{"compound": "Sr3Pd3In", "space_group": "Cmcm, No. 63", "method": "r2SCAN", "theoretical density [g/cm3]": 6.25, "energy relative to the most stable decomposition products [meV atom⁻¹]": 26, "cohesive energy (E_coh) [eV/atom]": 3.52, "density of states at the Fermi level [per eV per atom]": 0.52}
{"compound": "ZrSe3", "space_group": "P2_1/m, No. 11", "method": "r2SCAN+rVV10", "theoretical density [g/cm3]": 5.64, "energy relative to the most stable decomposition products [meV atom⁻¹]": -61, "cohesive energy (E_coh) [eV/atom]": 4.75}
{"compound": "BaSrMn2O6", "space_group": "P63/mmc", "method": "r2SCAN+U", "theoretical density [g/cm3]": 5.86, "energy relative to the most stable decomposition products [meV atom⁻¹]": 2}
{"compound": "Ti6Pb2O", "space_group": "P-3m1, No. 164", "method": "r2SCAN", "theoretical density [g/cm3]": 7.97, "energy relative to the most stable decomposition products [meV atom⁻¹]": -4, "cohesive energy (E_coh) [eV/atom]": 4.83, "density of states at the Fermi level [per eV per atom]": 0.77}
{"compound": "Rh2FeAl", "space_group": "Fm-3m, No. 225", "method": "r2SCAN", "theoretical density [g/cm3]": 8.99, "energy relative to the most stable decomposition products [meV atom⁻¹]": -10, "cohesive energy (E_coh) [eV/atom]": 5.51, "density of states at the Fermi level [per eV per atom]": 0.95}
{"compound": "Ca2B", "space_group": "R-3m, No. 166", "system": "treated as non-magnetic", "method": "r2SCAN", "theoretical density [g/cm3]": 1.69, "density of states at the Fermi level [per eV per atom]": 0.85}
{"compound": "Sn3Te4", "space_group": "Cmmm, No. 65", "method": "r2SCAN", "theoretical density [g/cm3]": 6.13, "energy relative to the most stable decomposition products [meV atom⁻¹]": 28, "cohesive energy (E_coh) [eV/atom]": 2.90, "density of states at the Fermi level [per eV per atom]": 0.44}
{"compound": "TaNb4C5", "space_group": "I4/m, No. 87", "method": "r2SCAN", "theoretical density [g/cm3]": 9.06, "energy relative to the most stable decomposition products [meV atom⁻¹]": 12, "cohesive energy (E_coh) [eV/atom]": 7.82, "density of states at the Fermi level [per eV per atom]": 0.34}
{"compound": "CsH2PO3", "space_group": "P2_1/c, No. 14", "method": "r2SCAN", "theoretical density [g/cm3]": 3.14, "energy relative to the most stable decomposition products [meV atom⁻¹]": 8, "cohesive energy (E_coh) [eV/atom]": 4.22}
{"compound": "RbAgHfTe3", "space_group": "P2_1/m, No. 11", "method": "r2SCAN", "theoretical density [g/cm3]": 6.33, "energy relative to the most stable decomposition products [meV atom⁻¹]": -5, "cohesive energy (E_coh) [eV/atom]": 3.72}
{"compound": "TaMoNi6", "space_group": "Pmm2, No. 25", "method": "r2SCAN", "theoretical density [g/cm3]": 11.12, "energy relative to the most stable decomposition products [meV atom⁻¹]": 0, "cohesive energy (E_coh) [eV/atom]": 5.36, "density of states at the Fermi level [per eV per atom]": 0.66}
{"compound": "NiRh2", "space_group": "Immm, No. 71", "method": "r2SCAN", "theoretical density [g/cm3]": 11.40, "energy relative to the most stable decomposition products [meV atom⁻¹]": 41, "cohesive energy (E_coh) [eV/atom]": 5.14, "density of states at the Fermi level [per eV per atom]": 1.39}
{"compound": "Nb3SiTe6", "space_group": "Pnma, No. 62", "experiment": "density 6.991 g/cm³ (orthorhombic, single crystal, calculated from X-ray cell)", "method": "r2SCAN+rVV10", "theoretical density [g/cm3]": 6.81, "energy relative to the most stable decomposition products [meV atom⁻¹]": -2, "cohesive energy (E_coh) [eV/atom]": 4.58, "density of states at the Fermi level [per eV per atom]": 0.35}
{"compound": "Nb4Co2N", "space_group": "Fd-3m", "method": "r2SCAN", "theoretical density [g/cm3]": 8.57, "energy relative to the most stable decomposition products [meV atom⁻¹]": -6, "cohesive energy (E_coh) [eV/atom]": 6.24, "density of states at the Fermi level [per eV per atom]": 0.57}
{"compound": "Cr5Si", "space_group": "Cmmm, No. 65", "method": "PBEsol", "theoretical density [g/cm3]": 7.15, "energy relative to the most stable decomposition products [meV atom⁻¹]": 69, "density of states at the Fermi level [per eV per atom]": 0.41}
{"compound": "DyO(NO3)", "space_group": "Pcca, No. 54", "method": "r2SCANh", "theoretical density [g/cm3]": 5.72, "energy relative to the most stable decomposition products [meV atom⁻¹]": -18}